Calculated properties

Crystal & Case & Functional & Remark & Formation energy ΔE$_f$ with the Fermi level at the center of the bandgap [eV] & Lowest-formation-energy charge state at midgap [e] & Formation energy (charge 0, Fermi level at VBM) [eV] \\
\hline
rutile TiO$_2$ & substitutional Zr on the Ti site (ZrTi), using elemental reference phases for the atomic chemical potentials & HSE06 hybrid DFT & a hybrid suits this metal reservoir poorly; not checked against measurements & -0.80 & 0.00 & -0.80 \\